Calculated properties

At the one-shot HSE06 on r2SCAN+rVV10 orbitals and geometries level, a substrate-free ZrO2 film 8 cation layers thick, cut parallel to the (-101) plane of the monoclinic P21/c crystal (HF coverage of 3 per 35 Å² on each side) (remark: not checked against measurements) shows a specific surface energy (mean of both faces, relative to the crystal and free HF at 0 K) of -0.95 J/m², a relative energy (references: bulk monoclinic P21/c and free HF, 0 K) of -262.0 meV per cation and an adsorption energy per HF relative to the bare film (negative if favorable) of -1.705 eV. According to LDA on r2SCAN+rVV10 geometries, an unsupported 8-cation-layer (011) slab cleaved from ferroelectric o-HfO2 (Pca21) (polar axis [001], coverage of 3 H2O per 37 Å² on each face, with 1 H⁺ per 37 Å² shifted from the positive face to the negative face) (remark: not checked against measurements) has a specific surface energy (mean of both faces, relative to the crystal and free H2O at 0 K) of -0.51 J/m², a relative energy (references: bulk monoclinic P21/c and free H2O, 0 K) of -99.7 meV per cation and a relative energy of the parent bulk polymorph, referenced to bulk monoclinic P21/c of 48.6 meV per cation. According to HSE06 on r2SCAN+rVV10 geometries, an unsupported 6-cation-layer (010) slab cleaved from ferroelectric o-Hf0.5Zr0.5O2 (Pca21) (polar axis along c, alternating Hf and Zr planes, 2 NH3 adsorbed per 27 Å² surface cell on each side) (remark: not checked against measurements) has a specific surface energy (mean of both faces, relative to the crystal and free NH3 at 0 K) of 0.59 J/m², a relative energy (references: bulk monoclinic P21/c and free NH3, 0 K) of 229.7 meV per cation, a relative energy of the parent bulk polymorph, referenced to bulk monoclinic P21/c of 66.5 meV per cation and an adsorption energy per NH3 relative to the bare film (negative if favorable) of -1.026 eV.